First-principles data

Calculations on TlAgFeBr4 (space group I-4) with r²SCAN+U+rVV10 yield an effective density of valence states at 300 K of 6.6e+19 per cm³, a distance to the next valence band of its spin of 0.20 eV and a distance to the valence top of the other spin of 0.06 eV.

Calculations on Sr2Ir2Ga (space group C2/c) with r2SCAN meta-GGA yield an interband ε2 (0.5 eV) of 27, an interband ε2 (0.75 eV) of 24, an interband ε2 (1 eV) of 21, an interband ε2 (1.25 eV) of 17, an interband ε2 (1.5 eV) of 17 and an interband ε2 (2 eV) of 15.

With r²SCAN+rVV10, we obtain for Bi$_4$In$_2$CaBa$_2$ (space group C2/m) a mean Bader basin volume (Ba) of 30.1 Å³, a mean Bader basin volume (Ca) of 15.6 Å³, a mean Bader basin volume (In) of 27.2 Å³ and a mean Bader basin volume (Bi) of 45.6 Å³.

Calculations on HoFe2Ge2 (space group I4/mmm) with r2SCAN meta-GGA (remark: 4f moments left out) yield a log moment slope with log volume of 0.56 and a hydrostatic bulk modulus of 118 GPa.

With r2SCAN meta-GGA, we obtain for Mg$_9$Si$_5$ (space group R$\bar{3}$c) an interband ε2 (0.5 eV) of 0.45, an interband ε2 (0.75 eV) of 0.58, an interband ε2 (1 eV) of 3.7, an interband ε2 (1.25 eV) of 15, an interband ε2 (1.5 eV) of 26 and an interband ε2 (2 eV) of 42.

Calculations on TmTbGeI$_2$ (space group P3m1) with r²SCAN+rVV10 (remark: 4f levels left out) yield an energy above hull of 3 meV/atom, a density of 6.81 g/cm³ and a formation energy with spin-orbit coupling of -1.408 eV/atom.

With r2SCAN meta-GGA, we obtain for Ni$_2$Y$_6$N (space group P2$_1$/c) a resistivity times mean free path along worst axis of 34.8 ×10⁻¹⁶ Ω m².

Calculations on Ru$_2$GeSb (space group Pmc2$_1$) with r2SCAN meta-GGA yield a quadrupole coupling size (Sb) of 220 MHz and a highest NQR line (Sb) of 59.7 MHz.